- Pt3PdGeSi3 in Pm, monoclinic, P = 16 GPa: PW91 mean atomic volume 14.6 Å^3/atom